DFT results

We ran r2SCAN meta-GGA on Zr4TcZn3 [P4/mmm] and found that its permittivity at 633 nm (ε1) is 9.1 and its permittivity at 633 nm (ε2) is 26.
When Pt2Cu9Au [P4/mmm] is calculated with r2SCAN meta-GGA, the reflectance (450 nm) is 59 %, the reflectance (550 nm) is 63 %, the reflectance (633 nm) is 68 % and the reflectance (650 nm) is 69 %.
When InPd₂Y₂ [C2/c] is calculated with r2SCAN meta-GGA, the states at the Fermi level is 0.55 per eV per atom.
We ran r2SCAN meta-GGA on Ir₂Ni₈W [P1̄] and found that its magnetisation is 0.16 T and its spin polarisation at Fermi level is -23 %.
When Ca₄IrPd [C2/c] is calculated with r2SCAN meta-GGA, the nearest neighbours (Ca–Ir) is 2.88 Å and the nearest neighbours (Ca–Pd) is 2.96 Å.
We ran r2SCAN meta-GGA on Sr3YZn4 [P4/mmm] and found that its permittivity at 633 nm (ε1) is -5.2 and its permittivity at 633 nm (ε2) is 11.
We ran r2SCAN meta-GGA on AlNaOS [Pmc2₁] and found that its nearest neighbours (Al–O) is 1.75 Å, its nearest neighbours (Al–S) is 2.28 Å and its nearest neighbours (Na–O) is 2.41 Å.
When Ac₂FeN₃ [Immm] is calculated with HSE06 hybrid DFT, the calculated band gap is 0.7 eV.
We ran r²SCAN shifted to the HSE06 gap on O₁₁Sm₂Te₄ [C2/c] and found that its refractive index at long wavelengths is 2.07, its electronic permittivity is 4.28, its refractive index at 589 nm is 2.12, its birefringence at long wavelengths is 0.226, its birefringence at 589 nm is 0.252 and its Abbe number is 27.
When Mn₂Ni₉Sc [P4/mmm] is calculated with r2SCAN meta-GGA, the quadrupole coupling size (Mn) is 2.96 MHz and the highest NQR line (Mn) is 0.888 MHz.
When AuIn₇Sr₂ [P4mm] is calculated with r2SCAN meta-GGA, the states at the Fermi level is 0.25 per eV per atom.
When Bi₂HgSn [R3̄m] is calculated with r²SCAN+rVV10, the bulk modulus is 55 GPa.
We ran r2SCAN meta-GGA on Ni₃RhTi₄ [R3̄m] and found that its interband ε2 (0.5 eV) is 111, its interband ε2 (0.75 eV) is 63, its interband ε2 (1 eV) is 39, its interband ε2 (1.25 eV) is 25, its interband ε2 (1.5 eV) is 16 and its interband ε2 (2 eV) is 9.8.
We ran r²SCAN+U on Mg₂MnO₄ [Cmmm] and found that its mean Bader charge (Mg) is 1.76 e, its mean Bader charge (Mn) is 1.96 e and its mean Bader charge (O) is -1.37 e.
When ordered Mg₁.₅Zn₄.₅Al [Immm] is calculated with r2SCAN meta-GGA, the nearest neighbours (Zn–Zn) is 2.46 Å, the nearest neighbours (Zn–Al) is 2.59 Å and the nearest neighbours (Mg–Zn) is 2.86 Å.
We ran r²SCAN+rVV10 on Bi₂Ca [Cmcm] and found that its absorption of a small sphere in water (400 to 700 nm) is 18 μm²/μm³ and its absorption of a small sphere in water (700 to 1350 nm) is 4.4 μm²/μm³.
We ran r2SCAN meta-GGA on 193Ir Mössbauer spectroscopy of Ga₃Ir₂Ni [P3̄m1] and found that its mean isomer shift against Ir metal is -0.66 mm/s.
We ran r2SCAN meta-GGA on Al₂O₅Sr₂ [Ima2] and found that its elastic constant (C11) is 167 GPa, its elastic constant (C12) is 119 GPa, its elastic constant (C13) is 114 GPa, its elastic constant (C22) is 249 GPa, its elastic constant (C23) is 53.2 GPa and its elastic constant (C33) is 278 GPa.
We ran r2SCAN meta-GGA on CuMnNi₁₄ [P4/mmm] and found that its states at the Fermi level per eV per atom of its element (Mn 3d) is 0.27, its states at the Fermi level per eV per atom of its element (Ni 3d) is 1.01 and its states at the Fermi level per eV per atom of its element (Cu 3d) is 0.20.
When MnPSe₃ [R3̄] is calculated with r²SCAN+rVV10, the mean electron mass is 1.10 m_e.
We ran r²SCAN+rVV10 shifted to the HSE06 gap on C₃₄H₂₄Cl₂O₆ [P1̄] and found that its refractive index at 589 nm (at 45° from a) is 1.59, its refractive index at 589 nm (at 33° from c) is 2.01 and its refractive index at 589 nm (at 46° from a) is 2.23.
We ran r2SCAN meta-GGA on Ca8MgN4 [I4/m] and found that its energy of formation is -0.8 eV/atom.
We ran r²SCAN+rVV10 on FrKTe4 [P4/mmm] and found that its field gradient Vzz (Fr) is -30.5 ×10²¹ V/m², its field gradient's asymmetry (Fr) is 0.00, its field gradient Vzz (K) is -1.37 ×10²¹ V/m², its field gradient's asymmetry (K) is 0.00, its quadrupole coupling size (K) is 2.00 MHz and its highest NQR line (K) is 1.00 MHz.
When K₂O₈RbTbV₂ [P3̄m1] is calculated with r2SCAN meta-GGA, the electron mass (in the ab plane) is 1.3 m_e and the electron mass (along c) is 3.5 m_e.
When CuNa₂Se₂ [Cmc2₁] is calculated with HSE06 hybrid DFT, the calculated band gap is 0.0 eV.
We ran r2SCAN meta-GGA on Al₃PtY [I4mm] and found that its states at Fermi level with spin-orbit coupling is 0.40 per eV per atom and its cohesive energy with spin-orbit coupling is 4.88 eV/atom.
We ran r²SCAN+rVV10 on Nb2VSe2S4 [P3m1] and found that its plasma frequency is 1.33 eV, its rms Fermi velocity is 2.08 ×10⁵ m/s, its resistivity times mean free path is 71.9 ×10⁻¹⁶ Ω m², its lowest plasma frequency is 0.33 eV, its highest plasma frequency is 1.61 eV and its resistivity times mean free path along best axis is 49.8 ×10⁻¹⁶ Ω m².
When Co₂Fe₆NiY₃ [R3̄m] is calculated with r2SCAN meta-GGA, the log moment slope with log volume is 0.67 and the hydrostatic bulk modulus is 114 GPa.
We ran r2SCAN meta-GGA on N₃ThV [P1] and found that its energy above hull is 0.0 meV/atom, its cohesive energy is 6.49 eV/atom, its density is 9.04 g/cm³ and its formation energy with spin-orbit coupling is -1.492 eV/atom.
We ran HSE06 hybrid DFT on GaO₆Sr₂W [P2₁/c] and found that its calculated least direct gap is 1.44 eV.
We ran r2SCAN meta-GGA on Fe₇Hf₃Mn₂ [R3̄m] and found that its nearest neighbours (Fe–Fe) is 2.42 Å, its nearest neighbours (Mn–Fe) is 2.50 Å, its nearest neighbours (Hf–Fe) is 2.82 Å and its nearest neighbours (Hf–Mn) is 2.85 Å.
When HfNb₆Sn₆ [P6/mmm] is calculated with r2SCAN meta-GGA, the interband ε2 (3 eV) is 16 and the interband ε2 (5 eV) is 14.